Simulation summary

Crystal  System  Functional  Remark  Hf-177 isotropic HFCC [MHz]  Axial hyperfine constant b of hafnium-177 with A∥ = a + 2b [MHz]
m-HfO$_{2}$  $\mathrm{H_{i}}$–$\mathrm{La_{Hf}}$ pair, charge -1, spin 1/2, about C1 symmetry, nucleus: Hf with 7 O at 2.03 to 2.26 Å and 1 H at 2.37 Å, with the most spin  HSE06 hybrid DFT  hardly checked against measurements for such a metal; this charge is never the stable one; the orbital term is left out, and may be large; the isotropic part lacks core polarization  -20.2  7.40